Simulation summary

Compound, Symmetry, System, Theory, Remark, Result
hcp La, "P6₃/mmc, No. 194", -2.25% (101̄0) biaxial strain, PBEsol+SOC, doubtful, Fermi-surface average of v_F 2.969 10⁵ m/s
L11 CuPt, -, -, r²SCAN, -, "Fermi-surface average of v_F 8.050 10⁵ m/s; polarization-averaged intraband plasma energy 7.165 eV; in-plane Drude plasma frequency 8.004 eV; free-carrier plasma energy in the c direction 5.086 eV; direction-averaged ρλ 8.290 10⁻¹⁶ Ω m²; bulk resistivity × MFP, basal plane 6.748 10⁻¹⁶ Ω m²"